## hafnium titanate (HfTiO4) [P2/c], Nb incorporated on the Hf sublattice, in the growth regime where the defect forms most readily
r2SCAN with HSE06 band edges results
remark: further charges may be stable
ΔEf(q = +1) with the Fermi energy at the VBM: -3.03 eV
ΔEf(q = 0) with the Fermi energy at the VBM: 0.50 eV

## sodium persulfate (Na2S2O8) [P-1], at 300 kelvin
r2SCAN results
lattice thermal conductivity: 1.4 W/(m K)
isotopically pure lattice thermal conductivity: 1.5 W/(m K)
κ_lat (grain size 100 nm): 1.3 W/(m K)
lattice thermal diffusivity αL: 0.66 mm²/s
Cv-weighted anharmonic phonon linewidth as % of frequency: 4.7

## V3Ru4Ge [R-3m]
r2SCAN + SOC results
magnetocrystalline anisotropy constant: 0.18 MJ/m³
E_MAE: 0.12 meV per magnetic atom
μ₀H_K: 2.2 T
hardness parameter κ: 2.30
upper bound on (BH)_max: 8 kJ/m³

## NbVAs2 [Pnma]
r2SCAN + SOC results
magnetocrystalline anisotropy constant: 0.24 MJ/m³
E_MAE: 0.098 meV per magnetic atom